DFT results

A phosphorus interstitial defect (Pᵢ) in orthorhombic Si₂Zr in Cmcm (lowest-energy P defect, P replaces Si by kick-out, CN = 3 Si + 4 Zr, off-lattice displacement of host Si) was studied in r2SCAN, where its Bader charge on P equals -1.32 e and its P Bader volume equals 19.2 Å3.